First-principles data

Calculations on gaseous LuBr (name: lutetium monobromide) with PBE0-D3(BJ)//ωB97X-D3(BJ) (remark: not checked against measurements; includes a large, rough spin-orbit shift; more diffuse functions might bind the anion more) yield an adiabatic electron affinity of 0.50 eV and an anion vertical detachment energy of 0.51 eV.
With r2SCAN-D4//ωB97X-D3(BJ), we obtain for gaseous Nb(NMe2)4 (name: tetrakis(dimethylamido)niobium) (remark: not checked against measurements; a ground state's spin is unsure; the ion is at best metastable) an adiabatic electron affinity of -0.22 eV and an anion vertical detachment energy of 0.06 eV.
With r2SCAN-D4//ωB97X-D3(BJ), we obtain for gaseous AsFBr (name: bromofluoroarsenic) (remark: not checked against measurements; a ground state's spin is unsure) an adiabatic electron affinity of 1.41 eV and an anion vertical detachment energy of 1.54 eV.
Calculations on gaseous Mo(NH3) (name: amminemolybdenum) with ωB97M-V//ωB97X-D3(BJ) (remark: not checked against measurements; a ground state's spin is unsure; the ion is at best metastable) yield an adiabatic electron affinity of 0.32 eV.
Calculations on gaseous BMe2(NCMe) (name: (acetonitrile)dimethylboron) with ωB97M-V//ωB97X-D3(BJ) (remark: not checked against measurements) yield an adiabatic electron affinity of 0.83 eV.
Calculations on gaseous GaH3(NMe3) (name: trihydrido(trimethylamine)gallium) with CCSD(T)//ωB97X-D3(BJ) (remark: not checked against measurements; the ion is at best metastable; a dipole-bound anion wouldn't show in this basis) yield an adiabatic electron affinity (the anion is in loosely held pieces) of -0.68 eV.
With B2GP-PLYP-D3(BJ)//ωB97X-D3(BJ), we obtain for gaseous Co(acac)2 (name: bis(acetylacetonato)cobalt) (remark: not checked against measurements; the double hybrid and the other functionals disagree; a ground state's spin is unsure; spin-contaminated; an electronic state is unsure) an adiabatic electron affinity of -0.87 eV and an anion vertical detachment energy of -0.33 eV.
With ωB97M-V//ωB97X-D3(BJ), we obtain for gaseous In (name: indium atom) (remark: not checked against measurements; an atom's spin-orbit lowering may be too small) an adiabatic electron affinity of 0.24 eV.
Calculations on gaseous Ru(OH)3 (name: trihydroxoruthenium) with B2GP-PLYP-D3(BJ)//ωB97X-D3(BJ) (remark: not checked against measurements; a ground state's spin is unsure) yield an adiabatic electron affinity of 1.44 eV and an anion vertical detachment energy of 1.50 eV.
With r2SCAN-D4//ωB97X-D3(BJ), we obtain for gaseous HBr (name: hydrogen bromide) (remark: not checked against measurements; the ion is at best metastable) an adiabatic electron affinity (the anion is in loosely held pieces) of 0.00 eV and an anion vertical detachment energy (the anion is in loosely held pieces) of 2.49 eV.
Calculations on gaseous CH3CH2CHC(O)OH with ωB97M-V//ωB97X-D3(BJ) (remark: not checked against measurements) yield an adiabatic electron affinity of 1.57 eV.
Calculations on gaseous Hhfac (name: hexafluoroacetylacetone (enol)) with PBE0-D3(BJ)//ωB97X-D3(BJ) (remark: this method's mean absolute error is over its lab check's limit) yield an adiabatic electron affinity of 1.76 eV.
With PBE0-D3(BJ)//ωB97X-D3(BJ), we obtain for gaseous Fe(NO)2 (name: dinitrosyliron) (remark: not checked against measurements; a species has a lower electronic state than the one used; the ion may have a lower form) an adiabatic electron affinity of 0.96 eV and an anion vertical detachment energy of 1.80 eV.
Calculations on gaseous Li(OH) (name: hydroxolithium) with r2SCAN-D4//ωB97X-D3(BJ) (remark: not checked against measurements; more diffuse functions might bind the anion more) yield an adiabatic electron affinity of 0.27 eV and an anion vertical detachment energy of 0.26 eV.
With PBE0-D3(BJ)//ωB97X-D3(BJ), we obtain for gaseous CF3NF2 (name: pentafluoromethylamine) (remark: not checked against measurements) an adiabatic electron affinity (the anion is much stretched) of 1.70 eV and an anion vertical detachment energy (the anion is much stretched) of 4.39 eV.
Calculations on gaseous Si(NHtBu) (name: (tert-butylamido)silicon) with r2SCAN-D4//ωB97X-D3(BJ) (remark: not checked against measurements; a ground state's spin is unsure; the ion is at best metastable) yield an adiabatic electron affinity of 0.22 eV and an anion vertical detachment energy of 0.46 eV.
With CCSD(T)//ωB97X-D3(BJ), we obtain for gaseous BBr (name: boron monobromide) (remark: not checked against measurements) an adiabatic electron affinity of 0.17 eV and an anion vertical detachment energy of 0.42 eV.
Calculations on gaseous SnH3(iPr) (name: trihydrido(isopropyl)tin) with PBE0-D3(BJ)//ωB97X-D3(BJ) (remark: not checked against measurements; the ion is at best metastable) yield an adiabatic electron affinity of -0.46 eV and an anion vertical detachment energy of 0.98 eV.
With r2SCAN-D4//ωB97X-D3(BJ), we obtain for gaseous CoCp (name: (cyclopentadienyl)cobalt) (remark: not checked against measurements; a structure keeps a stray imaginary mode) an adiabatic electron affinity of 1.00 eV and an anion vertical detachment energy of 1.06 eV.
Calculations on gaseous TaO(OH)3 (name: trihydroxooxotantalum) with ωB97M-V//ωB97X-D3(BJ) (remark: not checked against measurements; the ion is at best metastable) yield an adiabatic electron affinity of -0.23 eV and an anion vertical detachment energy of 1.27 eV.
With ωB97M-V//ωB97X-D3(BJ), we obtain for gaseous GaCl2(NCMe) (name: (acetonitrile)dichlorogallium) (remark: not checked against measurements) an adiabatic electron affinity (the anion is in loosely held pieces) of 3.08 eV.
With ωB97M-V//ωB97X-D3(BJ), we obtain for gaseous Si(SiMe3)Cl3 (name: trichloro(trimethylsilyl)silane) (remark: not checked against measurements) an adiabatic electron affinity of 0.39 eV and an anion vertical detachment energy of 2.51 eV.
Calculations on gaseous Hf(NH2)2 (name: diamidohafnium) with B2GP-PLYP-D3(BJ)//ωB97X-D3(BJ) (remark: not checked against measurements; the spin-orbit correction may lower a closed shell slightly too much; more diffuse functions might bind the anion more) yield an adiabatic electron affinity of 0.08 eV.
Calculations on gaseous BBr2(py) (name: dibromo(pyridine)boron) with ωB97M-V//ωB97X-D3(BJ) (remark: not checked against measurements) yield an adiabatic electron affinity of 0.95 eV.